Simulation summary

Compound, Space group, Case, Theory, Result
HfTiF6 (hafnium titanium fluoride), #166, "(01-12)-oriented surface, terminated by F over HfTiF4", r2SCAN+U, outer atoms move out from slab middle (F) -0.02 Å
Cu2ZnSiSe1.5S2.5, #31, randomly mixed alloy, r²SCAN, formation energy -0.60 eV per atom